Computed values

At the r²SCAN shifted to the HSE06 gap level, tetragonal TlY(AsO4)2 (I-4m2) shows an ordinary index no at 589 nm (E ⊥ c) of 1.94 and an index of refraction for c-polarized light (589 nm) of 2.02.
According to r²SCAN shifted to the HSE06 gap, orthorhombic Hf3O3N2 (Cmc2_1) has an index of refraction for a-polarized light (589 nm) of 2.18, a refractive index nb at 589 nm of 2.32 and an index of refraction for c-polarized light (589 nm) of 2.26.
At the r²SCAN+rVV10 shifted to the HSE06 gap level, monoclinic C4H7NO4 (C2/c) shows a refractive index nb at 589 nm of 1.57, a RI at 589 nm (vibration direction 4° from a) of 1.64 and a n (λ = 589 nm, E nearly ⊥ ab) of 1.67.
In experiments on CaCO3 (Pnma), the refractive index is 1.633 (aragonite, single crystal, at 589 nm, mean of principal indices) and the refractive index is 1.632 (aragonite, at 589 nm, mean refractive index over directions). According to r²SCAN shifted to the HSE06 gap, orthorhombic CaCO3 (Pnma) has an index of refraction for a-polarized light (589 nm) of 1.56, a refractive index nb at 589 nm of 1.68 and an index of refraction for c-polarized light (589 nm) of 1.63.